Calculated properties

With rVV10, we obtain for neutral Te_As in Ge₂As₂Te₅ (space group P3̄m1, #164) (simulation box of 36 atoms) a mean outward relaxation of the nearest neighbours around the defect of 0.117 Å and a maximum host-atom displacement of 0.250 Å.